## TaB2 (space group Pmmn)
r²SCAN results
ΔE_f: -0.32 eV per atom
experimental value: TaB2 (hexagonal, P6/mmm): formation enthalpy = -209.3 kJ/mol, or -0.7231 eV/atom

## Ga₂AlNAs₂ (space group Cm)
HSE results
remark: doubtful
theoretical lowest direct band-gap energy E_dir: 0.334 eV